Simulation summary

crystal	symmetry	functional	V/N [Å³ per atom]
ZrO(CO3)	Pbcm	r²SCAN+rVV10	12.5
Ta4Ni7Ir7Se2	Immm	r²SCAN+rVV10	14.6